Calculated properties

amorphous InGaZnO4 of low density (4.75 g/cm³), Zn atom (bonded to 4 O at 1.91 to 2.09 Å), defect-free, quenched sample 2 by LAK on r²SCAN geometries (remark: such values missed their lab check; a learned potential made the glass) => quadrupole coupling C_Q of ⁶⁷Zn 14.3 MHz